DFT results

When Cd2SSe (space group P-4m2) ([100], [001] shear strain component = +3.6%) is calculated with MACE-MPA-0 (machine-learned potential), the strain energy Es is 2.367 meV/atom and the shearing stress is 0.750 GPa. We ran SevenNet-0 (machine-learned potential) on HfTi2Nb2N5 (space group R3m) (-3% uniaxial strain along [11-20]) and found that its strain energy Es is 5.370 meV/atom and its applied uniaxial stress (σ > 0 for tension) is -5.299 GPa. We ran PBEsol on an ultrathin sheet of GeTe (ε_biax = +1% in plane) and found that its strain energy Es is 1.491 meV/atom and its mean normal membrane stress (tension positive) is 0.641 N/m. When CdInAlO4 (space group R3m) (+2.25% shear strain between [11-20] and [0001]) is calculated with PBE, the strain energy Es is 0.552 meV/atom and the shearing stress is 0.642 GPa. We ran SevenNet-0 (machine-learned potential) on In4PAs2Sb (space group Amm2) ([001], [100] shear strain component = +6.75%) and found that its strain energy Es is 7.316 meV/atom and its shearing stress is 1.160 GPa. We ran PBEsol on SnSi7Ge8 (space group Pm) ((100)-plane biaxial strain: +1%) and found that its strain energy Es is 1.986 meV/atom and its avg. in-plane stress (+ = tension) is 1.526 GPa. We ran rigid-ion Morse (force field) on Sr2TiSnO6 (space group I4/m) ((100)-plane biaxial strain: -4.5%) (remark: doubtful) and found that its strain energy Es is 58.65 meV/atom and its avg. in-plane stress (+ = tension) is -17.58 GPa. When MoB (space group I41/amd) (-1% uniaxial strain along [110]) is calculated with PET-MAD-S 1.6 (machine-learned potential), the strain energy Es is 1.488 meV/atom and the applied uniaxial stress (σ > 0 for tension) is -4.660 GPa. When MgCdTe2 (space group P3m1) ((0001)-plane biaxial strain: +1.5%) is calculated with PET-MAD-S 1.6 (machine-learned potential), the strain energy Es is 3.147 meV/atom and the avg. in-plane stress (+ = tension) is 0.970 GPa. When SrPbTi2O6 (space group Imm2) (+3% strain along [001], no Poisson relaxation) is calculated with PBE+U (remark: doubtful: it includes the strain energy of another functional's geometry), the strain energy Es is 9.635 meV/atom. We ran LDA on In5P2As2Sb (space group Imm2) ((001)-plane biaxial strain: +3%) and found that its strain energy Es is 11.57 meV/atom and its avg. in-plane stress (+ = tension) is 2.156 GPa. We ran EAM (force field) on W5Mo (space group Cmmm) (-3% strain along [100], no Poisson relaxation) and found that its strain energy Es is 23.47 meV/atom and its applied uniaxial stress (σ > 0 for tension) is -15.91 GPa. When BaZn2As2 (space group Pnma) (+3% uniaxial strain along [100], other dimensions held) is calculated with PET-OMAD-S+D3(BJ) (machine-learned potential), the strain energy Es is 4.397 meV/atom and the applied uniaxial stress (σ > 0 for tension) is 2.156 GPa. We ran MACE-MPA-0 (machine-learned potential) on nickeline (NiAs) (space group P6_3/mmc) (ε_biax = -3% in the (0001) plane, all other strains zero) and found that its strain energy Es is 30.24 meV/atom and its avg. in-plane stress (+ = tension) is -11.32 GPa. We ran CHGNet 0.3.0 (machine-learned potential) on Mo2Co2Ni (space group I4/mmm) ((110)-plane biaxial strain: +2.25%) and found that its strain energy Es is 4.443 meV/atom and its avg. in-plane stress (+ = tension) is 2.227 GPa. When Ag5CuSn2 (space group Pm) (-1% uniaxial strain along [010]) is calculated with PET-OMat-S (machine-learned potential), the strain energy Es is 0.286 meV/atom and the applied uniaxial stress (σ > 0 for tension) is -0.489 GPa. When VNbO4 (space group Pmmm) (ε_biax = +1.5% in the (001) plane, all other strains zero) is calculated with SevenNet-l3i5 (machine-learned potential), the strain energy Es is 7.579 meV/atom and the avg. in-plane stress (+ = tension) is 6.676 GPa. When C16 Zr2Ni (space group I4/mcm) (+3% biaxial strain in the (001) plane, other dimensions held) is calculated with EAM (force field), the strain energy Es is 24.50 meV/atom and the avg. in-plane stress (+ = tension) is 6.765 GPa. When Ga3AlO6 (space group Cm) (uniaxially strained by -3.6% along [010]) is calculated with PBE, the strain energy Es is 12.64 meV/atom and the applied uniaxial stress (σ > 0 for tension) is -10.64 GPa. We ran PET-OMat-S (machine-learned potential) on Sr2HfTiO6 (space group Pmm2) ((100)-plane biaxial strain: -3%) and found that its strain energy Es is 25.08 meV/atom and its avg. in-plane stress (+ = tension) is -10.97 GPa. When Ga6AsN5 (space group P31m) ((0001)-plane biaxial strain: +1.6%) is calculated with GFN1-xTB (tight binding), the strain energy Es is 4.075 meV/atom and the avg. in-plane stress (+ = tension) is 2.774 GPa. We ran PBEsol on epsilon-FeSi (space group P2_13) ((001)-plane biaxial strain: +1.6%) and found that its strain energy Es is 7.407 meV/atom and its avg. in-plane stress (+ = tension) is 6.871 GPa. We ran SevenNet-l3i5 (machine-learned potential) on FeNiB2 (space group Pmc2_1) (-2.25% strain along [100], no Poisson relaxation) and found that its strain energy Es is 4.452 meV/atom and its applied uniaxial stress (σ > 0 for tension) is -7.843 GPa. When wurtzite InAs (uniaxially strained by +2% along [1-100]) is calculated with PET-OMAD-S (machine-learned potential), the strain energy Es is 2.185 meV/atom and the applied uniaxial stress (σ > 0 for tension) is 1.249 GPa.